Calculated properties

When PbCdSe2 [R-3m] is calculated with r2SCAN, the lattice parameter a is 4.185 Å, the cell length c is 41.19 Å, the volumetric mass density is 7.614 g cm⁻³, the mean nearest-neighbour distance is 2.937 Å, the d_min(Se–first shell) is 2.864 Å and the largest Se–ligand distance in the first coordination shell is 3.062 Å.
We ran PBE on In3Al2BP6 [Cm] and found that its average distance from the P site to the atoms in its nearest-neighbour shell is 2.312 Å.